Computed values

α-alumina (R3̄c), fluorine–vacancy complex (F_O–V_Al), charge 0, spin 1, about C1 symmetry, nucleus: Al with 6 O at 1.85 to 1.99 Å, 1.86 Å from the atom with the most spin; PBEsol on HSE06 geometries; ²⁷Al C_Q -1.86 MHz; Voronoi spin population of the atom -0.003 electrons
wurtzite AlN (P63mc), As on N's site, charge +1, spin 1/2, about C3v symmetry, nucleus: Al with 3 N at 1.85 to 1.86 Å and 1 As at 2.47 Å, 2.47 Å from the atom with the most spin; DD-PBE0 on HSE06 geometries; ²⁷Al C_Q 18.8 MHz; Voronoi spin population of the atom 0.078 electrons
low quartz (silica), aluminum–carbon complex (Al_Si–C_Si), charge +1, spin 1, about C1 symmetry, nucleus: Al with 4 O at 1.68 to 1.81 Å, part of the defect, 3.56 Å from the atom with the most spin; PBEsol on HSE06 geometries; ²⁷Al C_Q -10.9 MHz; Voronoi spin population of the atom -0.008 electrons